Computed values

According to HSEsol, Ge2Si2TaW (#38) has a theoretical band gap Eg of 0.00 eV.
At the HSE06 level, Rb2TiCl4Br2 (I4/mmm) shows a theoretical band gap Eg of 3.11 eV.